r2SCAN+U and HSE06 run on ZnMnSnF6 (P-31c) finished: strongest infrared line = 310 cm-1, strongest infrared line's intensity = 833 km/mol, total infrared intensity = 2960 km/mol, highest polar longitudinal frequency = 451 cm-1